Compound & Symmetry & Functional & Result \\
\hline
I$_{3}$LiNa$_{2}$ & Immm, orthorhombic & r²SCAN+rVV10 & mean Bader charge (Na) 0.86 e; mean Bader charge (Li) 0.92 e; mean Bader charge (I) -0.88 e \\
AgNiSn$_{6}$ & R-3, rhombohedral & DFT-r2SCAN & mean Bader charge (Ni) -0.60 e; mean Bader charge (Ag) -0.34 e; mean Bader charge (Sn) 0.16 e \\